{"formula": "InAl₂As₂Sb", "sg": "Pm", "xc": "DFT-PBEsol", "remark": "without LO-TO splitting", "highest optical phonon frequency at Γ [cm^-1]": 348}
{"formula": "Zr₆WPt", "sg": "I4/mmm", "case": "in the Nb₆WPt lattice", "xc": "r2SCAN-L", "DOS within ~0.2 eV of EF [states/eV per atom]": 1.093}
{"formula": "InAl7N8", "sg": "P3m1", "case": "on the lattice of GaAl7N8", "xc": "DFT-r2SCAN", "average nearest-neighbor distance ⟨dNN⟩ [Å]": 1.873, "In-site bond length averaged over the 4 nearest neighbours [Å]": 2.062}
{"formula": "InSb₂Te", "sg": "P1̄", "case": "under biaxial strain of -0.5% in the (010) plane", "xc": "DFT-PBEsol", "remark": "without LO-TO splitting", "highest optical phonon frequency at Γ [cm^-1]": 154}
{"formula": "Au₃AsTe₄", "sg": "I4̄2m", "case": "in the Cu₃AsTe₄ lattice", "xc": "HSE12s", "DOS within ~0.2 eV of EF [states/eV per atom]": 0.135}
{"formula": "Sc₂GaN₃", "sg": "I4/mmm", "xc": "DFT-r2SCAN", "remark": "without LO-TO splitting", "highest optical phonon frequency at Γ [cm^-1]": 674}
{"formula": "Mg₂La₂Li₂Si₃Ge", "sg": "C2", "xc": "DFT-HSE06", "ΔHf [eV atom⁻¹]": -0.56}
{"formula": "Ca₂WSeO₈", "sg": "I4̄", "xc": "DFT-PBEsol", "ne − no": -0.015}
{"formula": "RbNaPtC₂", "sg": "P3m1", "xc": "PET-MAD-S 1.6 (machine-learned potential)", "frequency of the lowest Γ-point optical mode (negative values denote imaginary frequencies) [cm^-1]": 29.43}
{"formula": "Ga₂Te₃ (digallium tritelluride)", "sg": "Cc", "xc": "PET-OMAD-S (machine-learned potential)", "V/N [Å³/atom]": 30.5}
{"formula": "Sc₃Pd₂Ru", "sg": "P4/mmm", "xc": "MACE-MPA-0 (machine-learned potential)", "elastic modulus C44 [GPa]": 46.98, "Poisson's ratio (Voigt–Reuss–Hill average)": 0.319, "polycrystalline longitudinal sound velocity [km s⁻¹]": 4.994, "transverse elastic wave velocity in the polycrystal [km s⁻¹]": 2.575, "θD^el [K]": 330.3}
{"formula": "MgIn₂Se₄ (magnesium indium selenide)", "sg": "I4̄2m", "xc": "r2SCAN+D3(BJ)", "mean clamped-ion dielectric constant": 5.949, "isotropically averaged refractive index n(λ → ∞)": 2.439}
{"formula": "MnHfF₆", "sg": "R3̄", "case": "in the MnTiF₆ lattice", "xc": "DFT-r2SCAN", "remark": "without LO-TO splitting", "highest optical phonon frequency at Γ [cm^-1]": 633}
{"formula": "Be₃ZnSe₄", "sg": "P4̄3m", "case": "at a pressure of 4 GPa", "xc": "DFT-r2SCAN", "theoretical direct gap Eg,dir [eV]": 3.075}
{"formula": "FeGe2", "sg": "P42/mnm", "xc": "DFT-PBEsol", "ΔHf [eV atom⁻¹]": -0.11}
{"formula": "B2 ScZn", "sg": "Pm-3m", "xc": "DFT-r2SCAN", "intrinsic resistivity at 300 K [uOhm cm]": 20.1}
{"formula": "L12 TaIr₃", "sg": "Pm3̄m", "xc": "DFT-HSE06", "remark": "doubtful: it includes the strain energy of another functional's geometry", "ΔHf [eV atom⁻¹]": -0.87}
{"formula": "Ca₃Si₅", "sg": "P6̄2m", "xc": "DFT (LDA)", "ΔHf [eV atom⁻¹]": -0.47}
{"formula": "TiTa3Zr2N6", "sg": "R32", "xc": "optB86b-vdW", "DOS within ~0.4 eV of EF [states/eV per atom]": 0.396}
{"formula": "CuRh₃", "sg": "I4/mmm", "xc": "DFT-r2SCAN", "basal-plane ρe-ph at room temperature [uOhm cm]": 9.517, "c-axis resistivity due to electron-phonon scattering at room temperature [uOhm cm]": 27.68, "electron-phonon coupling parameter": 0.355, "electronic mean free path ℓ at room temperature [nm]": 6.279}
{"formula": "RbCdP", "sg": "P6̄m2", "xc": "DFT-PBEsol", "frequency of the lowest Γ-point optical mode (negative values denote imaginary frequencies) [cm^-1]": 68.66}
{"formula": "Al4PAs2Sb", "sg": "I-42m", "xc": "DFT-PBEsol", "elastic modulus C13 [GPa]": 53.22, "elastic modulus C33 [GPa]": 103.4, "elastic modulus C44 [GPa]": 49.11, "Poisson's ratio (Voigt–Reuss–Hill average)": 0.272, "estimated Vickers hardness (empirical correlation) [GPa]": 5.697, "polycrystalline longitudinal sound velocity [km s⁻¹]": 5.776}
{"formula": "SnSi₄Ge₂C", "sg": "Cm", "xc": "DFT-PBEsol", "ΔHf [eV atom⁻¹]": 0.23}
{"formula": "TiGeSi", "sg": "Fdd2", "xc": "PET-OMAD-S (machine-learned potential)", "ΔHf [eV atom⁻¹]": -0.58}
{"formula": "TaPtSe3Te", "sg": "Cm", "xc": "r2SCAN+D3(BJ)-ATM", "ΔHf [eV atom⁻¹]": -0.53}
{"formula": "AgSe2O5", "sg": "C2/c", "xc": "rVV10", "compression modulus [GPa]": 26}
{"formula": "Ca₂CuO₄", "sg": "I4/mmm", "case": "in the Sr₂CuO₄ lattice", "xc": "DFT-HSE06", "theoretical bandgap [eV]": 0.00}
{"formula": "Cd₃Sn₂Te₅", "sg": "C2/m", "xc": "DFT-PBEsol", "DOS within ~0.2 eV of EF [states/eV per atom]": 0.220}
{"formula": "MgNbVO2F8", "sg": "Cm", "xc": "HSE06+D3(BJ)", "frequency of the lowest Γ-point optical mode (negative values denote imaginary frequencies) [cm^-1]": 50.23}
{"formula": "RbHgBiF₆", "sg": "P312", "xc": "PET-MAD-S 1.6 (machine-learned potential)", "compression modulus [GPa]": 24}
{"formula": "Co₂In₃", "sg": "P3̄m1", "xc": "DFT-r2SCAN", "V/N [Å³/atom]": 17.8}
{"formula": "ZnSnBi₂", "sg": "I4̄2d", "xc": "DFT-r2SCAN", "frequency of the lowest Γ-point optical mode (negative values denote imaginary frequencies) [cm^-1]": 30.54}